Calculated properties

compound; case; method; remark; ¹⁷O C_Q [MHz]
amorphous InGaZnO4 of low density (4.75 g/cm³); "O atom (bonded to 1 In, 1 Ga and 1 Zn; 2.85 Å from the defect) at an O vacancy holding one H (charge -1; as H on metal; the missing O was bonded to 1 In, 1 Ga and 1 Zn; nearest metals In at 1.7 Å, Zn at 1.8 Å, Ga at 2.3 Å, In at 3.7 Å and In at 4.2 Å)"; LAK on r2SCAN geometries; "such values missed their lab check; a learned potential made the glass; metals trap two of the electrons, and in HSE06 such forms are almost never as stable as charge +1"; 3.64